DFT results

crystal	system	theory	remark	energy of segregation from the centre of the film (negative if favourable) [eV per Mg]
a free-standing (101) film of 6 cation layers cut from tetragonal (P42/nmc) ZrO2	indexed on a 3.6 × 3.6 × 5.2 Å cell, bare, doped with 1 Mg for Zr and 1 O vacancy per 45 Å² cell, dopants in the second cation layer	PBEsol on r2SCAN+rVV10 geometries	the same calculation in r2SCAN+rVV10 missed its lab check; the doped film is only metastable with the dopants in the middle; includes a rearrangement of a face with the dopants in the middle	-0.977
isolated slab with 6 metal-atom layers built from bulk P21/c HfO$_{2}$ in the ($\bar{1}$11) orientation	bare, doped with 1 Mg for Hf and 1 O vacancy per 44 Å² cell, dopants in the second cation layer	r2SCAN+rVV10	this method missed its lab check; includes a move of the O vacancy to the surface	-0.770
isolated slab with 6 metal-atom layers built from bulk P21/c Hf$_{0.5}$Zr$_{0.5}$O$_{2}$ in the (001) orientation	Hf and Zr in alternate planes, 2×1 cell, bare, doped with 1 Mg for Hf and 1 O vacancy per 53 Å² cell, dopants in the outermost cation layer at the face with the lower vacuum level before doping	r2SCAN+rVV10	this method missed its lab check	-1.490
free-standing α-Al$_{2}$O$_{3}$(01$\bar{1}$2) slab (corundum, R$\bar{3}$c) with 8 cation layers	indexed on a 4.8 × 4.8 × 13.0 Å cell, 2×2 cell, bare, doped with 2 Mg for Al and 1 O vacancy per 97 Å² cell, dopants in the outermost cation layer	r2SCAN+rVV10	this method missed its lab check	-1.309